DFT results

Formula, Space group, System, Theory, Remark, Result
clean Rh(111), -, "surface Rh atom (bonded to 9 Rh, and to 2 C of the adsorbate; 0.1 Å above the adsorbate-free surface's top heavy atom) beside intact adsorbed C2H2, coverage 1.01 per nm²", r²SCAN on r²SCAN+rVV10 geometries, -, "Q_Bader of Rh (ground state) 0.08 e; Bader charge on Rh in the core-hole state, including the charge of the hole -0.04 e"
interstitial O at the asymmetric 52.2° grain boundary (3 -4 0)/(2 -11 10) (Σ75) in bcc Mo, -, "site ranked 88 of 142 from the most stable by a learned potential, 0.67 solute atoms per nm²", r²SCAN + Landauer transport, this method missed its lab check on pure metals' clean boundaries, ΔγGB (specific resistance change from the clean GB) 0.041 fΩ m²; area-normalized resistance 0.986 fΩ m²; mean electron reflectance with the (3 -4 0) grain as the incident side 54.1 %; mean electron reflectance with the (2 -11 10) grain as the incident side 53.4 %; G/A (Landauer) 0.5449 ×10¹⁵ S/m²
"BH3 adsorbate on NH2/NH-terminated β-Si3N4(0001) (6.0 NH2 nm⁻², 6.0 NH nm⁻²)", -, "coverage 0.67 per nm², intact", r²SCAN+rVV10, -, "Q_Bader(adsorbate), net -0.07 e; vacuum level shift upon adsorption 0.84 eV"
the gas-phase dissociative electron attachment e⁻ + Y(OH) → Y + OH⁻, -, -, PBE0-D3(BJ)//ωB97X-D3(BJ), not checked against measurements; an atom's spin-orbit lowering may be too small, thermochemical reaction threshold ΔE(0 K) 3.85 eV
clean Ru(0001), -, "trichloro(cyclopentadienyl)hafnium adsorbed on a full inhibitor layer of aniline (bound by aniline → C6H6N* + ½ H2; 1.9 per nm²), less one molecule per cell,, 1.57 nm² cell, gas at 10 Pa", transition-state theory on rev-vdW-DF2//r²SCAN+rVV10, not checked against measurements; with estimated vibrations, "log10 θ_mol,eq (fractional, non-reactive) at 250 °C 0.0"
the first transition state in the aqueous cleavage of the Nb-N bond of NbO(OH)2-NHNbO(OH)2 (a cluster model of the oxidised surface of a nitride of Nb) by F⁻, -, "3 further explicit waters, etchant at 1 mol/L, a path on which the metal first binds the new group; at this point: Nb-F forms", ωB97M-V/SMD//B3LYP-D4, -, Nb-N Wiberg bond order (bond to the leaving group) 0.47; intrinsic atomic orbital partial charge on the central niobium atom 1.82 e; IAO charge on the leaving N -0.97 e; Wiberg bond index of the forming Nb–F bond 0.05
"initially bare Si(100), with buckled dimers (p(2×2)), after adding 13.5 F per nm²", -, "one impact of a neutral 50 eV Ar atom, incident at 75° from the normal, on a line that passes 1.42 Å from F 0.9 Å above the top and 1.69 Å from F 0.3 Å above the top, slab at 0 K, depths below the host's highest atom, negative above it", r²SCAN molecular dynamics, "one trajectory, not a mean", instantaneous projectile kinetic energy (t = 149.1 fs) 45.17 eV
gas-phase reaction Hf(OiPr)4 + NH3 → Hf(NH2)(OiPr)3 + iPrOH, -, -, PBE0-D3(BJ), not checked against measurements; the saddle lies below the separated products; the barrier from the reactants' complex may be much higher, "HTS − ΣH(separated reactants) at 298 K, one step 32.5 kJ/mol; ΔS^‡ of the elementary step at 298 K and 1 bar, vs. separated reactants -186 J/(mol K)"
antiparallel bilayer of HfS2 on GaS midway between AbbA BaC and AbbA CbA stacking, -, "sites lettered from the bottom, anions in capitals, strained to a common lattice", optB86b-vdW, not checked against measurements; sensitive to the choice of valence shells, ΔE_stack w.r.t. AbbA BaC 6.04 meV per unit cell; vertical separation between the closest atomic planes of neighboring layers 3.161 Å
Bi3Se4, R-3m, r2SCAN structure, r²SCAN + Boltzmann transport with a constant mean free path, "this method missed its lab check; without dispersion, so weakly bound layers or chains may lie too far apart; so anisotropic that a polycrystal's value can lie far from the mean", "ordinary RH (B ∥ a, B → 0, 295 K) -10.3 ×10⁻¹⁰ m³/C; normal Hall coefficient at 295 K in a weak magnetic field parallel to c (negative for n-type conduction) 3.79 ×10⁻¹⁰ m³/C; 295 K ordinary Hall coeff. (low field, avg. over directions, − for electrons, + for holes) -5.63 ×10⁻¹⁰ m³/C"
diamond (C), -, "Ti interstitial, neutral", HSE06 (partly with r²SCAN force constants) + T-matrix and Boltzmann transport, "the same calculation in r2SCAN missed its lab check; rough, as it's largely extrapolated to long waves; from a small supercell, whose images affect the defect strongly", "lattice thermal conductivity κL (300 K, 1e21 defects/cm³) 189 W/(m·K)"
2H-MoS2, "P63/mmc, No. 194", "complex of a C-on-S substitution and a Ti-on-Mo substitution, 2H polytype, at the measured lattice, charge -1, Cs symmetry, local vibrational mode: the 3rd highest of 3", RPBE, may lie within the host's longitudinal optical band, harmonic frequency ω 489 cm⁻¹
underdense amorphous InGaZnO4 of density 5.24 g/cm³, -, "In atom (with a share of the trapped electrons; neighbours O at 2.16, 2.17, 2.32 and 2.39 Å; nearest metal Ga at 2.64 Å; 2.59 Å from the defect) at an O vacancy holding one H (charge -1; as H on metal; the missing O was bonded to 2 Ga and 1 Zn; nearest metals Ga at 2.0 Å, Ga at 2.2 Å, In at 2.6 Å, Zn at 2.6 Å and Ga at 3.3 Å)", HSE06 ΔSCF on r²SCAN geometries, "not checked against measurements; a learned potential made the glass; it may ionize in a larger cell; metals trap two of the electrons, and in HSE06 such forms are almost never as stable as charge +1; without the cell's charged background, about 0.2 eV higher per unit of positive charge", "In 3d chemical shift in binding energy, referenced to the average of all In sites in the defect-free film -0.41 eV"
gas-phase reaction WO(OH)2⁻ → W(OH)2⁻ + O, -, -, ωB97M-V//ωB97X-D3(BJ), not checked against measurements, 0 K dissociation energy 7.83 eV
the aqueous cleavage of the Si-O bond of Si(C2H5)(OH)2-OSiH3 (a cluster model of a low-k film or a silane's monolayer) by F⁻, -, "3 further explicit waters, etchant at 1 mol/L, associative path", r²SCAN-D4/SMD//B3LYP-D4, this method missed its lab check; the change with temperature is unreliable, log10 of the reaction rate per bond in 1/s from the Eyring equation at 80 °C with 1 M etchant 1.9
gas-phase dissociation Mg(tBu)Cl⁻ → MgCl⁻ + tBu, -, -, ωB97M-V//ωB97X-D3(BJ), not checked against measurements, 0 K dissociation energy 1.08 eV